DFT results

A Zn atom (neighbours O at 1.92, 1.99, 2.06 and 2.16 Å; nearest metal Ga at 2.88 Å; 2.24 Å from the defect) at an O vacancy (charge +2; the missing O was bonded to 1 Ga and 3 Zn; nearest metals Zn at 2.2 Å, Zn at 2.4 Å, Ga at 2.4 Å, Zn at 2.6 Å and Ga at 3.1 Å) in amorphous In-Ga-Zn-O (In:Ga:Zn = 1:1:4) was studied in LAK on r²SCAN geometries (remark: such values missed their lab check; a learned potential made the glass), where its quadrupole coupling C_Q of ⁶⁷Zn equals 50.9 MHz and its field-gradient asymmetry η equals 0.43.
A Zn atom (bonded to 3 O at 1.85 to 1.89 Å) in a-InGaZnO₄ (low density, 4.75 g/cc) (quenched structure 1, no defects) was studied in HSE06 on r²SCAN geometries (remark: such values missed their lab check; a learned potential made the glass), where its quadrupole coupling C_Q of ⁶⁷Zn equals 59.4 MHz.
A Zn atom (bonded to 4 O; 3.74 Å from the defect) at an O vacancy holding one H (charge -1; as H on metal; the missing O was bonded to 2 Ga and 2 Zn; nearest metals Ga at 1.8 Å, Ga at 2.2 Å, Zn at 2.4 Å, Zn at 2.6 Å and Zn at 2.9 Å) in amorphous In-Ga-Zn-O (In:Ga:Zn = 1:3:6) was studied in r2SCAN meta-GGA (remark: such values missed their lab check; a learned potential made the glass; metals trap two of the electrons, and in HSE06 such forms are almost never as stable as charge +1), where its quadrupole coupling C_Q of ⁶⁷Zn equals -25.6 MHz and its field-gradient asymmetry η equals 0.72.
A Zn atom (bonded to 4 O; 3.85 Å from the defect) at an O vacancy holding two H (charge 0; as two H on metals; the missing O was bonded to 1 In and 3 Zn; nearest metals Zn at 1.9 Å, Zn at 2.1 Å, Zn at 2.2 Å, In at 2.3 Å and Zn at 3.0 Å) in amorphous In-Zn-O with In:Zn = 1:3 was studied in LAK on r²SCAN geometries (remark: such values missed their lab check; a learned potential made the glass), where its quadrupole coupling C_Q of ⁶⁷Zn equals 25.5 MHz.
A Zn atom (bonded to 4 O; 3.78 Å from the defect) at interstitial H (charge -1; as H on metal; nearest metals Zn at 1.7 Å, Zn at 1.8 Å, Ga at 2.2 Å, Zn at 2.9 Å and Zn at 3.1 Å) in amorphous In-Ga-Zn-O (In:Ga:Zn = 1:1:2) was studied in LAK on r²SCAN geometries (remark: such values missed their lab check; a learned potential made the glass; usually not the lowest form at this charge; includes a lasting rearrangement of the glass), where its quadrupole coupling C_Q of ⁶⁷Zn equals -20.2 MHz.
Within HSE06 on r²SCAN geometries, a Zn atom (bonded to 4 O at 1.97 to 2.01 Å) in amorphous In-Zn-O with In:Zn = 1:5 (quenched structure 2, no defects) (remark: such values missed their lab check; a learned potential made the glass) is found to have a quadrupole coupling C_Q of ⁶⁷Zn of -17.6 MHz.
Within HSE06 on r²SCAN geometries, a Zn atom (with a share of the trapped electrons; neighbours O at 1.99, 2.00 and 2.01 Å; nearest metal Ga at 2.54 Å; 1.72 Å from the defect) at an O vacancy (charge 0; the missing O was bonded to 1 In, 1 Ga and 1 Zn; nearest metals Ga at 1.5 Å, Zn at 1.7 Å, In at 2.4 Å, Zn at 3.2 Å and In at 3.7 Å) in amorphous In-Ga-Zn-O (In:Ga:Zn = 5:1:6) (remark: such values missed their lab check; a learned potential made the glass) is found to have a quadrupole coupling C_Q of ⁶⁷Zn of 8.9 MHz and a field-gradient asymmetry η of 0.67.